Calculated properties

Within rSCAN, orthorhombic CuScSTe (Pmm2) (uniaxial strain ε = -2% along [001]) is found to have an average volume per atom of 21.4 Å³/atom.
Within GFN1-xTB (tight binding), GeSi7 (I-42m) is found to have a polycrystalline shear wave velocity of 4.236 km s⁻¹ and a θD^el of 498.5 K.
Within DFT-LDA, tetragonal MoZrS₈ (P422) is found to have a density of electronic states g(E) within roughly 0.2 eV on either side of the Fermi level of 0.320 states/eV per atom.
Within SevenNet-l3i5+D3(BJ) (machine-learned potential), tetragonal Al₂LuLaO₆ (P4/mmm) is found to have a Hill-averaged shear modulus GH of 115.8 GPa, an E_Hill of 292.7 GPa, a C11 of 327.4 GPa, a C12 of 157.3 GPa, a C13 of 138.4 GPa and a C33 of 335.0 GPa.
Al2CoCu (P4/mmm) (+1.6% uniaxial strain along [110]) was studied in DFT-LDA, where its lowest zone-center optical phonon frequency (negative if imaginary) equals 161.6 cm⁻¹.
Within GLLB-SC, trigonal AlBN₂ (P3m1) ((0001) biaxial strain, ε∥ = +3%, ε⊥ = 0) is found to have a CBM effective mass of 0.57 m_e.
trigonal ZnMgO₂ (P3m1) was studied in r2SCAN+D3(BJ) (remark: doubtful: it includes the strain energy of another functional's geometry), where its ΔE relative to Pmm2 equals -20.89 meV/atom.
tetragonal InAgCs₂Br₆ (P4/mmm) was studied in SevenNet-l3i5 (machine-learned potential), where its ΔHf equals -1.23 eV/atom.